First-principles data

4H-carborundum, magnesium dopant on a silicon site, 4H polytype, quasicubic silicon site, -2 charge state, defect density 1 × 10²⁰ cm⁻³, without phonon-electron scattering, orientational average | r2SCAN + T-matrix and Boltzmann transport (remark: this method missed its lab check on dopants that give free carriers) | lattice thermal conductivity at 300 K (with only the defect's mass change): 422 W/(m K)
alpha-aluminum(III) oxide, chlorine dopant on an oxygen site, defect charge +1, conc. 1E20 cm-3, w/o free-carrier scattering, directional avg. | PBEsol (partly with r2SCAN force constants) + T-matrix and Boltzmann transport (remark: the same calculation in r2SCAN missed its lab check on dopants that give free carriers) | lattice thermal conductivity at 300 K (with only the defect's mass change): 35.0 W/(m K)